* CoPd4Al5 (space group P4/mmm), (101) surface, 11.6 Å film: r2SCAN (remark: doubtful) WF 4.29 eV
* Y2ZrInC (space group P4/mmm), Ag_In, site fraction 1/6: r2SCAN average DOS within approximately ±0.4 eV of the Fermi level 0.481 states/eV per atom
* MgHgSe2 (space group I-42d), Hg_Mg⁰, 32-atom cell, μi = μi(pure element): PBEsol E_f 2.02 eV
* In2Ga2STe3 (space group R3m): r2SCAN ΔEf -0.33 eV/atom